According to BEEF-vdW, V_Ru⁰ in tetragonal ScRu2Ge2 [I4/mmm] (25-atom supercell) has a near-Fermi-level density of states (DOS, window half-width ≈ 0.4 eV) of 0.625 states/eV per atom.
According to rev-vdW-DF2, Pb_Sn in orthorhombic Ca5Sn2Sb [Fmmm] (1 in every 8 substituted) (remark: doubtful: it includes the strain energy of another functional's geometry) has a substitutional energy of 0.4 eV.
At the DFT (LDA) level, a film with its surfaces parallel to the (11-20) planes of palladium monotelluride (thickness ~10 Å, Fe replacing the outermost Pd atoms) shows a near-Fermi-level density of states (DOS, window half-width ≈ 0.2 eV) of 0.818 states/eV per atom and a maximum local spin moment of 1.893 μB.
At the optB88-vdW level, the (110) surface of YScPt2 [Fm-3m] (7.1 Å film) shows a near-Fermi-level density of states (DOS, window half-width ≈ 0.2 eV) of 0.675 states/eV per atom.
At the PET-OMat-S+D3(BJ) (machine-learned potential) level, Zn_Cd⁰ in tetragonal CdZn3Te4 [P-4m2] (32-atom host supercell, chemical potentials taken from the elemental phases) shows a defect formation enthalpy ΔH_f of -0.1 eV.
At the DFT-PBEsol level, a (110) film of PdNi4 (about 8 Å thick ({210} on the underlying cubic axes), with Co for the outermost Ni) shows a near-Fermi-level density of states (DOS, window half-width ≈ 0.2 eV) of 1.672 states/eV per atom, a spin polarization near the Fermi level of -76.15 % and a maximum local spin moment of 2.071 μB.
At the r²SCAN+D3(BJ) level, monoclinic Hf2TaSn2Se10 [C2/m] shows a near-Fermi-level density of states (DOS, window half-width ≈ 0.4 eV) of 0.172 states/eV per atom.
According to DFT-PBEsol, B_Al (site 1 of 5) in monoclinic InGa2Al5As8 [Cm] (1 in every 10 substituted) has a substitutional energy of 2.0 eV.
According to optPBE-vdW, a (001)-oriented monoclinic NiNbO4 surface [C2/m] (film thickness 12.2 Å) has a near-Fermi-level density of states (DOS, window half-width ≈ 0.2 eV) of 0.149 states/eV per atom, a spin polarization near the Fermi level of 27.53 % and a maximum local spin moment of 0.958 μB.
At the MACE-MPA-0 (machine-learned potential) level, monoclinic Y2RhSn [P21/m] shows a heat of formation of -0.8 eV per atom.
According to r²SCAN+D4, tetragonal GaAlSb2 [I-42d] has a theoretical lowest direct bandgap of 1.205 eV.
According to DFT-r2SCAN, In substituting for Ag in Sr2YAg2 [P4/mbm] (1 in 12) has an a of 8.121 Å, a unit-cell edge length c of 4.827 Å, an avg. dopant–NN distance (9 neighbors) of 3.338 Å and a relative change in mean atomic volume of 1.219 %.